First-principles data

RPBE predicts that a non-defective In–O linkage near the a-SiO₂/a-InGaZnO₄ heterointerface (model 2) (0.4 Å into the amorphous SiO2 from interface 1, total charge 0, reaction: In-O + HF → In-F + H-O) (remark: one path at one site in one model; the bonds that change differ from those named; not checked against measurements) has a relative energy of the initial state (zero: separated neutral site and HF gas molecule) of 0.44 eV.

LC-ωPBE-D3(BJ)/SMD//B3LYP-D4 gives the aqueous GeF₃-OSiH₃ + HCl reaction (Ge–O cleavage, SiGe oxide cluster model) (explicit solvation by 3 extra waters, 1 molar etchant in preassociated form, associative channel, distinct from the lowest channel identified) (remark: this method missed its lab check; rough, as a constrained structure stands in for a saddle) an activation free energy at 25 °C (largest rise from the reactants or any earlier minimum) of 37.1 kJ mol⁻¹.

HSE06+rVV10 on r²SCAN+rVV10 geometries gives Fe adatom on free-standing 1L 1H-WSe₂ with a V_W + 3V_Se defect complex of adjacent sites, cut from the upper face (remark: the same calculation in r2SCAN+rVV10 missed its lab check) an E_b at the lowest-energy site, relative to the free atom (positive = bound) of 4.31 eV and an energy change from an adatom on the pristine sheet to the most stable site of -3.96 eV.

DFT (PBEsol) gives Zn at the coincidence interface of Cu(111) with Ta-terminated trigonal Ta2N(0001) (one solute atom per 0.72 nm², matched at 13:9 surface cells, rotated by 13.9°, Ta2N strained by -1.2% and -1.2%) (remark: the same calculation in r2SCAN missed its lab check; an idealized interface, with no sites tried inside the Ta2N; the conductor would break within itself first) an effect of solute on work of separation, per solute atom, Rice-Wang (positive = cohesion-enhancing, negative = embrittling), Cu-side fracture surface carrying the solute of -0.19 eV.

r2SCAN meta-GGA predicts that a Zn atom (bonded to 5 O at 1.96 to 2.21 Å) in non-crystalline In–Ga–Zn oxide with [In]:[Ga]:[Zn] = 3:1:2 (quenched structure 6, no defects) (remark: such values missed their lab check; a learned potential made the glass) has a ⁶⁷Zn C_Q of -18.4 MHz and a η_Q of 0.38.

r²SCAN on r²SCAN+rVV10 geometries gives intact adsorbed SiF2 on α-cristobalite SiO2(101) with 4.9 single silanols per nm² (coverage 0.61 per nm²) (remark: at best metastable, as a reacted form is lower) an adsorbate-induced VL shift vs. the surface before adsorption of 0.18 eV.

r2SCAN meta-GGA gives one additional B atom incorporated in an amorphous MoN matrix (zero-point energy omitted, average of the model structures) (remark: not checked against measurements; the chain of hops may not join up in DFT; for H in metallic glasses such barriers are mostly above the measured ones; a learned potential made the glass) an activation energy of permeation (per atom, from α-rhombohedral B) of 1.98 eV and a diffusion energy barrier of 2.72 eV.

r2SCAN meta-GGA predicts that Li on Ga's site in β-Ga2O3 (space group C2/m) (on the Ga site with 4 O neighbours at a mean 1.84 Å, net spin 3 μB at charge +1 and 2 μB at charge 0, in a metastable form at charge 0) (remark: the spin is unsure; such energies were too low in their lab check) has a vertical emission energy for radiative electron capture at charge state +1 of 2.07 eV.

DFT-LDA gives 3L MoSe₂/WSe₂/MoSe₂ (AbA BcB CbC, bottom → top) (sites labeled bottom to top, uppercase for anions and lowercase for cations, strained to the same lattice parameter) (remark: not checked against measurements) an interlayer spacing between layers 1 and 2 from the bottom (nearest atomic planes) of 3.069 Å and an interlayer spacing between layers 2 and 3 from the bottom (nearest atomic planes) of 3.057 Å.

ωB97M-V without VV10//ωB97X-D3(BJ) gives gaseous WH5 (name: tungsten pentahydride) (remark: not checked against measurements) an average static electronic dipole polarizability of 7.27 Å3.

HSE06 on r²SCAN+rVV10 geometries predicts that monoclinic (P21/c) ZrO2 with Sc on 6.25% of the cation sites and Ta on 6.25% of the cation sites (stress-free, one quasi-random Zr28Sc2Ta2O64 cell) (remark: not checked against measurements) has a highest occupied level relative to that of the polar Pca2_1 phase, aligned at the anions of 0.00 eV and a CBM position referenced to the CBM of the polar Pca21 phase, using anion alignment of -0.18 eV.

r²SCAN+rVV10 on rescaled rev-vdW-DF2 geometries predicts that P in place of one Rh atom 2.2 Å below the stepped Rh(211) surface (remark: the same calculation in rev-vdW-DF2 missed its lab check on pure metals; the slab may have a lower magnetic state) has a reaction energy of P-for-Rh substitution by PH₃ gas, with 3/2 H₂(g) and solid Rh as by-products of -0.79 eV and a segregation energy ΔE_seg referenced to a like site 4.5 Å beneath the surface (negative values favour this site) of -0.54 eV.

r²SCAN+rVV10 predicts that a single Zn adatom on a pseudomorphic Zn bilayer on the Cu(111) surface (remark: the added element's arrangement is assumed) has a nearest-neighbour distance to Zn at the preferred adsorption site of 2.78 Å, a h_ad at the global-minimum site (zero at the clean surface's outermost atom) of 2.40 Å, a net atomic charge from Bader analysis at the most stable site of 0.03 e, a magnitude of the adatom's Hirshfeld magnetic moment (spin only) at the lowest-energy site of 0.00 μB and a hcp versus fcc hollow energy difference, hcp minus fcc of 0.005 eV.

rev-vdW-DF2//r²SCAN+rVV10 gives dicobalt hexacarbonyl tert-butylacetylene adsorbed on hydroxylated α-Al2O3(0001), with 15.3 bridging OH per nm² (molecularly adsorbed at 0.73 per nm²) (remark: not checked against measurements) an adsorption energy (negative if bound) of -0.91 eV.

r2SCAN meta-GGA gives Ge migration by the vacancy mechanism in zinc-blende InP (space group F-43m) (path: the lowest for long-range travel, on In's site, paired with a vacancy of In, charge -2) (remark: this method missed its lab check) a migration volume ΔV_m = ∂E_m/∂P of 0.2 Å3, a dE_m/dε for in-plane biaxial strain, (001) plane (ε > 0 in tension, min. over orientations) of -56 meV/%, a strain derivative of the migration barrier for biaxial strain in the (001) plane (tensile positive), maximum over orientations of 110 meV/%, a minimum strain derivative of the migration barrier over orientations, uniaxial stress along [110] (tensile strain positive) of -34 meV/% and a maximum strain derivative of the migration barrier over orientations, uniaxial stress along [110] (tensile strain positive) of 64 meV/%.

RPBE//r²SCAN+rVV10 gives the reaction SiH3* + H* → SiH2* + H2(g) (elimination from an adsorbed fragment; the group's H leaves with the other site's H) at two bonded surface atoms (Si-SiH3 and Si-H) on otherwise hydrogen-covered silicon (110) surface (1.25 nm² slab cell) (remark: not checked against measurements) a reaction energy to the separated products at the best site found of 1.38 eV.